DFT results

Crystal & System & Functional & net Bader charge on N in the ground state [e] & N Bader charge variation ΔQ with respect to the perfect lattice [e] \\
\hline
gallium nitride (GaN) & Ge$_{\mathrm{Ga}}$-Cd$_{\mathrm{Ga}}$, charge 0, atom: N with 1 Ge at 1.83 Å, 2 Ga at 1.93 to 1.94 Å and 1 Cd at 2.22 Å, 1.8 Å from the defect & r²SCAN & -1.59 & 0.02 \\